DFT results

* amorphous Ga-Zn oxide (Ga:Zn = 1:5), Zn atom (bonded to 3 O; 3.92 Å from the defect) at an O vacancy (charge 0; the missing O was bonded to 1 Ga and 3 Zn; nearest metals Zn at 1.6 Å, Ga at 1.6 Å, Zn at 2.4 Å, Zn at 2.4 Å and Ga at 3.2 Å): LAK on r²SCAN geometries (remark: such values missed their lab check; a learned potential made the glass) quadrupole coupling C_Q of ⁶⁷Zn 58.8 MHz
* amorphous Ga-Zn oxide (Ga:Zn = 1:2), Zn atom (bonded to 4 O; 3.24 Å from the defect) at an O vacancy with one H 4.0 Å away (charge -1; as H on metal; the missing O was bonded to 1 Ga and 2 Zn; the metals nearest to the vacant site are Zn at 1.4 Å, Zn at 1.7 Å, Ga at 2.1 Å, Ga at 3.1 Å and Zn at 3.2 Å): HSE06 on r²SCAN geometries (remark: such values missed their lab check; a learned potential made the glass; metals trap two of the electrons, and in HSE06 such forms are almost never as stable as charge +1) quadrupole coupling C_Q of ⁶⁷Zn -22.3 MHz